Simulation summary

Crystal  Space group  Method  Result
Ir4Ni2Pd3  Immm  PBEsol  density of states within about 0.2 eV of the Fermi energy 1.571 states/eV per atom
InS  I4/mmm  PBEsol  density of states within about 0.2 eV of the Fermi energy 0.058 states/eV per atom
trigonal Ag4Ca3Sr  No. 156  BLYP  density of states within about 0.2 eV of the Fermi energy 0.610 states/eV per atom
rhombohedral GeInP  No. 160  PBEsol  density of states within about 0.2 eV of the Fermi energy 0.296 states/eV per atom; mean Fermi velocity ⟨vF⟩ 8.450 10⁵ m/s